Computed values

(0001) surface of AlN with 3/4 of the first-layer aluminum atoms bonded to OH and 1/4 to H<sub>2</sub>O, etch step *Al + *OH + HCl(g) + H2O(g) → *Al-Cl + H2O(g) + H2O(g) (HCl turning OH into H2O, with H2O as the proton's relay), 1.00 nm² slab model by r²SCAN+rVV10 (remark: other bonds change too; the polar slab has an unscreened field; the product has a lower form; the surface is metastable, as it has a lower form) -> d(Al–Cl) of the new bond in the product 2.40 Å